First-principles data

DFT-LDA gives a Cd atom occupying a Ga lattice site (Cd(Ga)) in GaAl3As2Sb2 (P3m1, #156) (1/4 substitution) (remark: doubtful: it includes the strain energy of another functional's geometry) a substitution energy E_sub of 0.50 eV.
HSEsol gives a (110) slab of ruthenium oxide (RuO2) (P4_2/mnm, #136) (6.3-Å-thick slab) a work function of 6.25 eV. As measured, RuO2 (P42/mnm) has a work function of 4.9 eV.
DFT (PBEsol) gives a Ga atom occupying an In lattice site (Ga(In)) in Np2Pd2In intermetallic (P4/mbm, #127) (1/6 substitution) (remark: not the ground state) a substitution energy E_sub of -0.06 eV.
DFT-LDA gives a neutral Ag-on-Au antisite defect (Ag(Au)) in AuAg2 intermetallic (I4_1/amd, #141) (24-atom supercell) a N(E) within ~0.4 eV of E_F of 0.296 states/eV per atom.
optB86b-vdW predicts that a Re atom occupying a Mo lattice site (Re(Mo)) in vanadium molybdenum antimonide (VMoSb4) (Cm, #8) (1/6 substitution) has a N(E) within ~0.4 eV of E_F of 0.566 states/eV per atom.
DFT (PBEsol) gives a (100)-oriented slab of ScAuAg intermetallic (≈9 Å thick, Ag → Cu substitution at the outermost Ag sites) a work function of 3.83 eV.
PET-MAD-S 1.6 (machine-learned potential) gives CuHgSI (Pna2_1, #33) a formation enthalpy of -0.36 eV per atom.
HSE06 hybrid DFT gives a (110) slab of Fe5PtPd3Ni intermetallic (P4mm, #99) (5.6-Å-thick slab) (remark: doubtful: it includes the strain energy of another functional's geometry) a surface energy per unit area of 1.65 J/m^2.
HSE06 hybrid DFT gives CdAl4AsP3S (Pm, #6) an optical absorption threshold at 10 per micron of 3.909 eV, a spectral reflectance at 589 nm of 22.49 %, a RI at 589 nm of 2.804, an optical constant k at λ = 589 nm of 0.000, a RI at 193 nm of 2.152 and an optical constant k at λ = 193 nm of 2.725.
r2SCAN meta-GGA gives Mg3Y3PtAgAl (P-6, #174) a calculated band gap of 0.00 eV.
r2SCAN meta-GGA predicts that the (001) ordered Mg0.5Zn0.5O surface (I4_1/amd, #141) (6.4-Å-thick slab) has a CBM depth below vacuum of 2.73 eV.
r2SCAN meta-GGA predicts that a P atom occupying a N lattice site (P(N)) (site 2 of 7) in yttrium scandium aluminum nitride (YSc5AlN7) (Cm, #8) (1/14 substitution) has a substitution energy E_sub of 2.16 eV.
DFT (PBEsol) gives Mn2Fe5Co intermetallic (I4mm, #107) a calculated band gap of 0.00 eV.
HLE16 gives a neutral Sc antisite on the Na site (site 2 of 2) in Cl6LiNa2Sc (No. 146) (calculated in a cell of 40 atoms) a total spin moment per cell of 1.993 μ_B and a largest atomic spin magnetic moment of 0.632 μ_B.
r2SCAN meta-GGA predicts that a Ti atom occupying a Cu lattice site (Ti(Cu)) in copper oxide (CuO) (P4_2/mmc, #131) (1/16 substitution) (remark: doubtful: the cells may be in different spin or electronic states, so their differences needn't come from the stated change) has a total spin moment per cell of 1.625 μ_B.
DFT (PBEsol) predicts that a neutral vacant Al site (Va(Al)) (next to 8 Al and 4 Cu) in CuAl7 intermetallic (P1, #1) (32-atom host supercell, Al-rich regime) has a defect formation enthalpy ΔH_f of 0.63 eV.